DFT results

In2Zr4N (I41/amd) by DFT-r2SCAN → crystal density 7.38 g/cm^3, energy above the convex hull of competing phases 52 meV per atom, energy of cohesion 5.45 eV atom⁻¹, density of states at the Fermi energy 0.42 per eV per atom
Al2HgS4 (I-4) by DFT-r2SCAN → crystal density 4.00 g/cm^3, energy above the convex hull of competing phases -32 meV per atom, energy of cohesion 3.76 eV atom⁻¹ [measured: density = 4.11 g/cm³ (tetragonal, chalcopyrite type, X-ray density)]